First-principles data

## amorphous indium zinc oxide with an atomic In:Zn ratio of 5:1, In atom (bonded to 5 O; 2.86 Å from the defect) at an O vacancy holding two H (charge +2; as one H on metal and a hydroxyl; the missing O was bonded to 3 In; nearest metals In at 2.0 Å, In at 2.3 Å, In at 2.7 Å, Zn at 2.8 Å and In at 3.5 Å)
DFT (r2SCAN) results
remark: such values missed their lab check, which had only other elements; a learned potential made the glass
quadrupole coupling constant C_Q of ¹¹⁵In: 203 MHz
EFG asymmetry parameter η: 0.57

## amorphous indium gallium zinc oxide with an atomic ratio of In:Ga:Zn = 1:4:1, In atom (neighbours O at 2.09, 2.15, 2.16 and 2.25 Å; H at 1.83 Å; nearest metal Ga at 3.21 Å; 1.83 Å from the defect) at interstitial H (charge -1; as H on metal; nearest metals In at 1.8 Å, In at 3.0 Å, Ga at 3.1 Å, Ga at 3.2 Å and Ga at 3.2 Å)
LAK on r2SCAN geometries results
remark: such values missed their lab check, which had only other elements; a learned potential made the glass; usually not the lowest form at this charge; includes a lasting rearrangement of the glass
quadrupole coupling constant C_Q of ¹¹⁵In: 141 MHz
EFG asymmetry parameter η: 0.62

## amorphous In-Ga-Zn oxide (In:Ga:Zn = 5:1:6), In atom (bonded to 6 O at 2.13 to 2.21 Å), defect-free, quenched sample 6
HSE06 on r2SCAN geometries results
remark: such values missed their lab check, which had only other elements; a learned potential made the glass
quadrupole coupling constant C_Q of ¹¹⁵In: 127 MHz

## amorphous In-Ga-Zn oxide (In:Ga:Zn = 3:1:1), In atom (bonded to 5 O at 2.00 to 2.23 Å), defect-free, quenched sample 6
DFT (r2SCAN) results
remark: such values missed their lab check, which had only other elements; a learned potential made the glass
quadrupole coupling constant C_Q of ¹¹⁵In: -278 MHz
EFG asymmetry parameter η: 0.62

## amorphous indium zinc oxide with an atomic In:Zn ratio of 2:1, In atom (bonded to 6 O; 3.87 Å from the defect) at an O vacancy with one H 3.8 Å away (charge -1; as H on metal; the missing O was bonded to 3 In and 1 Zn; the metals nearest to the vacant site are Zn at 1.8 Å, In at 1.8 Å, In at 2.2 Å, Zn at 2.9 Å and In at 3.2 Å)
DFT (r2SCAN) results
remark: such values missed their lab check, which had only other elements; a learned potential made the glass; it may ionize in a larger cell; metals trap two of the electrons, and in HSE06 such forms are almost never as stable as charge +1
quadrupole coupling constant C_Q of ¹¹⁵In: 230 MHz
EFG asymmetry parameter η: 0.62

## amorphous indium gallium zinc oxide with an atomic ratio of In:Ga:Zn = 4:1:1, In atom (bonded to 5 O; to 6 O without the defect; 3.63 Å from the defect) at an O vacancy holding one H (charge +1; as H on metal; the missing O was bonded to 3 In; nearest metals In at 2.1 Å, In at 2.2 Å, In at 2.2 Å, In at 3.0 Å and In at 3.5 Å)
DFT (r2SCAN) results
remark: such values missed their lab check, which had only other elements; a learned potential made the glass; the sign means little, as η is near 1
quadrupole coupling constant C_Q of ¹¹⁵In: -222 MHz
EFG asymmetry parameter η: 0.90

## amorphous indium zinc oxide with an atomic In:Zn ratio of 1:5, In atom (bonded to 6 O; 2.70 Å from the defect) at interstitial H (charge +1; as a hydroxyl; nearest metals Zn at 2.4 Å, Zn at 2.4 Å, Zn at 2.5 Å, In at 2.7 Å and Zn at 2.7 Å)
HSE06 on r2SCAN geometries results
remark: such values missed their lab check, which had only other elements; a learned potential made the glass
quadrupole coupling constant C_Q of ¹¹⁵In: 211 MHz

## low-density a-InGaZnO4 model with ρ = 5.53 g·cm⁻³, In atom (bonded to 5 O and 1 H; to 6 O without the defect; 2.10 Å from the defect) at an O vacancy with one H 2.6 Å away (charge -1; as H on metal; the missing O was bonded to 2 In and 1 Zn; the metals nearest to the vacant site are In at 1.5 Å, In at 1.9 Å, Zn at 3.3 Å, Zn at 3.4 Å and Zn at 3.5 Å)
LAK on r2SCAN geometries results
remark: such values missed their lab check, which had only other elements; a learned potential made the glass; the structure isn't a minimum in HSE06; metals trap two of the electrons, and in HSE06 such forms are almost never as stable as charge +1
quadrupole coupling constant C_Q of ¹¹⁵In: 147 MHz

## amorphous indium gallium oxide with an atomic In:Ga ratio of 2:1, In atom (bonded to 5 O; to 6 O without the defect; 2.65 Å from the defect) at an O vacancy (charge 0; the missing O was bonded to 2 In and 2 Ga; nearest metals Ga at 1.6 Å, Ga at 1.7 Å, In at 2.6 Å, In at 2.8 Å and Ga at 3.4 Å)
DFT (r2SCAN) results
remark: such values missed their lab check, which had only other elements; a learned potential made the glass; includes a lasting rearrangement of the glass
quadrupole coupling constant C_Q of ¹¹⁵In: 211 MHz
EFG asymmetry parameter η: 0.87

## amorphous indium gallium zinc oxide with an atomic ratio of In:Ga:Zn = 2:1:2, In atom (bonded to 5 O; to 6 O without the defect; 2.61 Å from the defect) at an O vacancy (charge +2; the missing O was bonded to 2 In, 1 Ga and 1 Zn; nearest metals Ga at 1.6 Å, Zn at 2.1 Å, In at 2.6 Å, In at 2.8 Å and Zn at 3.4 Å)
LAK on r2SCAN geometries results
remark: such values missed their lab check, which had only other elements; a learned potential made the glass
quadrupole coupling constant C_Q of ¹¹⁵In: -217 MHz

## amorphous In2O3 (a-In2O3), In atom (with a share of the trapped electrons; neighbours O at 2.06, 2.14, 2.15, 2.24 and 2.28 Å; nearest metal In at 3.04 Å; 2.02 Å from the defect) at an O vacancy (charge 0; the missing O was bonded to 4 In; nearest metals In at 1.9 Å, In at 2.0 Å, In at 2.4 Å, In at 2.5 Å and In at 3.6 Å)
DFT (r2SCAN) results
remark: such values missed their lab check, which had only other elements; a learned potential made the glass; it may ionize in a larger cell
quadrupole coupling constant C_Q of ¹¹⁵In: -177 MHz
EFG asymmetry parameter η: 0.55

## amorphous In-Ga-Zn oxide (In:Ga:Zn = 1:2:1), In atom (with a share of the trapped electrons; neighbours O at 2.15, 2.17, 2.25 and 2.30 Å; nearest metal Ga at 2.76 Å; 2.13 Å from the defect) at an O vacancy with one H 3.9 Å away (charge -1; as H on metal; the missing O was bonded to 2 Ga and 1 Zn; the metals nearest to the vacant site are Ga at 1.3 Å, Ga at 2.1 Å, In at 2.1 Å, Ga at 3.3 Å and Ga at 3.4 Å)
DFT (r2SCAN) results
remark: such values missed their lab check, which had only other elements; a learned potential made the glass; metals trap two of the electrons, and in HSE06 such forms are almost never as stable as charge +1
quadrupole coupling constant C_Q of ¹¹⁵In: 389 MHz
EFG asymmetry parameter η: 0.80

## amorphous indium gallium zinc oxide with an atomic ratio of In:Ga:Zn = 2:1:3, In atom (bonded to 5 O at 2.05 to 2.22 Å), defect-free quenched configuration #5
HSE06 on r2SCAN geometries results
remark: such values missed their lab check, which had only other elements; a learned potential made the glass
quadrupole coupling constant C_Q of ¹¹⁵In: 231 MHz

## amorphous indium gallium zinc oxide with an atomic ratio of In:Ga:Zn = 3:2:1, In atom (bonded to 6 O at 2.04 to 2.32 Å), defect-free quenched configuration #8
HSE06 on r2SCAN geometries results
remark: such values missed their lab check, which had only other elements; a learned potential made the glass
quadrupole coupling constant C_Q of ¹¹⁵In: -298 MHz

## amorphous indium gallium zinc oxide with an atomic ratio of In:Ga:Zn = 10:1:1, In atom (bonded to 5 O at 2.11 to 2.21 Å), defect-free quenched configuration #7
DFT (r2SCAN) results
remark: such values missed their lab check, which had only other elements; a learned potential made the glass
quadrupole coupling constant C_Q of ¹¹⁵In: 189 MHz
EFG asymmetry parameter η: 0.47

## amorphous indium zinc oxide with an atomic In:Zn ratio of 1:1, In atom (bonded to 6 O; 3.91 Å from the defect) at an O vacancy with one H 2.3 Å away (charge -1; as H on metal; the missing O was bonded to 1 In and 3 Zn; the metals nearest to the vacant site are In at 1.9 Å, Zn at 2.0 Å, Zn at 2.2 Å, Zn at 2.2 Å and In at 3.0 Å)
LAK on r2SCAN geometries results
remark: such values missed their lab check, which had only other elements; a learned potential made the glass; it may ionize in a larger cell; metals trap two of the electrons, and in HSE06 such forms are almost never as stable as charge +1
quadrupole coupling constant C_Q of ¹¹⁵In: 164 MHz

## amorphous In-Ga oxide (In:Ga = 3:1), In atom (bonded to 6 O at 2.07 to 2.39 Å), defect-free, quenched sample 8
DFT (r2SCAN) results
remark: such values missed their lab check, which had only other elements; a learned potential made the glass
quadrupole coupling constant C_Q of ¹¹⁵In: 280 MHz
EFG asymmetry parameter η: 0.49

## amorphous indium gallium zinc oxide with an atomic ratio of In:Ga:Zn = 5:1:3, In atom (bonded to 5 O and 1 H; to 6 O without the defect; 1.96 Å from the defect) at an O vacancy holding one H (charge -1; as H on metal; the missing O was bonded to 1 In, 1 Ga and 1 Zn; nearest metals Zn at 1.5 Å, In at 2.1 Å, Ga at 2.5 Å, Zn at 3.3 Å and Zn at 3.4 Å)
HSE06 on r2SCAN geometries results
remark: such values missed their lab check, which had only other elements; a learned potential made the glass; it may ionize in a larger cell; metals trap two of the electrons, and in HSE06 such forms are almost never as stable as charge +1
quadrupole coupling constant C_Q of ¹¹⁵In: -121 MHz

## amorphous indium gallium oxide with an atomic In:Ga ratio of 1:2, In atom (bonded to 6 O at 2.09 to 2.39 Å), defect-free quenched configuration #4
HSE06 on r2SCAN geometries results
remark: such values missed their lab check, which had only other elements; a learned potential made the glass
quadrupole coupling constant C_Q of ¹¹⁵In: 237 MHz

## amorphous indium gallium oxide with an atomic In:Ga ratio of 1:5, In atom (bonded to 5 O; to 6 O without the defect; 2.28 Å from the defect) at an O vacancy (charge +2; the missing O was bonded to 1 In and 2 Ga; nearest metals In at 2.3 Å, Ga at 2.5 Å, Ga at 2.9 Å, Ga at 3.1 Å and Ga at 3.3 Å)
DFT (r2SCAN) results
remark: such values missed their lab check, which had only other elements; a learned potential made the glass; includes a lasting rearrangement of the glass
quadrupole coupling constant C_Q of ¹¹⁵In: -193 MHz
EFG asymmetry parameter η: 0.46

## amorphous indium zinc oxide with an atomic In:Zn ratio of 1:2, In atom (bonded to 5 O; 3.20 Å from the defect) at an O vacancy holding two H (charge 0; as two H on metals; the missing O was bonded to 1 In and 3 Zn; nearest metals Zn at 1.8 Å, In at 1.8 Å, Zn at 2.2 Å, Zn at 2.7 Å and In at 3.2 Å)
DFT (r2SCAN) results
remark: such values missed their lab check, which had only other elements; a learned potential made the glass
quadrupole coupling constant C_Q of ¹¹⁵In: 266 MHz
EFG asymmetry parameter η: 0.62

## amorphous In-Ga-Zn oxide (In:Ga:Zn = 2:3:1), In atom (bonded to 5 O at 2.05 to 2.42 Å), defect-free, quenched sample 4
DFT (r2SCAN) results
remark: such values missed their lab check, which had only other elements; a learned potential made the glass
quadrupole coupling constant C_Q of ¹¹⁵In: 318 MHz
EFG asymmetry parameter η: 0.72

## amorphous In-Ga-Zn oxide (In:Ga:Zn = 2:1:1), In atom (bonded to 5 O; 2.14 Å from the defect) at an O vacancy (charge +2; the missing O was bonded to 2 In, 1 Ga and 1 Zn; nearest metals In at 2.1 Å, Ga at 2.4 Å, In at 2.7 Å, Zn at 2.7 Å and In at 3.5 Å)
HSE06 on r2SCAN geometries results
remark: such values missed their lab check, which had only other elements; a learned potential made the glass
quadrupole coupling constant C_Q of ¹¹⁵In: 149 MHz

## amorphous indium gallium oxide with an atomic In:Ga ratio of 1:1, In atom (bonded to 5 O at 2.05 to 2.21 Å), defect-free quenched configuration #5
HSE06 on r2SCAN geometries results
remark: such values missed their lab check, which had only other elements; a learned potential made the glass
quadrupole coupling constant C_Q of ¹¹⁵In: 294 MHz